Q: What does optB88-vdW//rev-vdW-DF2 give for the reaction Ir(EtCp)(cod)* → Ir(cyclo[C(CHCH3)CHCHCHCH])(cod)* + H* on Ir(211) precovered with 7.7 NH per nm² (1.82 nm² cell, cod: 1,5-cyclooctadiene) (remark: the same calculation in rev-vdW-DF2 missed its lab check on clean surfaces' barriers; the clean surface was searched harder than the layer; it binds differently on the clean surface)?
A: The change in transition-state energy from the clean surface, with both energies relative to the gas is 3.56 eV.